| Compound | Space group | Case | experimental value | Functional | Remark | Result |
|---|---|---|---|---|---|---|
| SnGe2SSe2 | #156 | (11-20) surface plane, 4.0 Å thick film | - | r²SCAN+rVV10 | - | ionization potential (IP) 5.08 eV |
| 3C-SiC | F-43m | - | formation enthalpy = -62.7 kJ/mol (3C, 298 K) | optB88-vdW | - | E_f -0.28 eV per atom |
| ordered ScAl0.5Ga0.5O3 | #146 | - | - | DFT-PBEsol | doubtful | hole conductivity effective mass (directional harmonic mean) 2.436 mₑ |
| PdNiSi2 | Pmn21 | (100) surface, 6.8 Å film | - | PET-OMat-S (machine-learned potential) | - | surface formation energy 1.35 J m⁻² |